{"compound": "amorphous Si–O–N (39.8 at.% Si, 21.7 at.% O and 38.6 at.% N)", "method": "r2SCAN+rVV10", "remark": "a learned potential made the glass", "⟨Z*⟩ of N [e]": -2.30, "⟨Z*⟩ of O [e]": -1.93, "⟨Z*⟩ of Si [e]": 3.29}